{"formula": "zinc oxide (ZnO)", "case": "chromium on the zinc site, charge +1, spin 3/2, about Cs symmetry, nucleus: Zn with 4 O at 1.96 to 2.04 Å, 3.28 Å from the atom with the most spin, mean of 3 alike", "xc": "DD-PBE0 on HSE06 geometries", "remark": "the isotropic part lacks core polarization", "isotropic ⁶⁷Zn hyperfine coupling a [MHz]": 2.30, "axial ⁶⁷Zn hyperfine coupling b (A∥ = a + 2b) [MHz]": 0.19}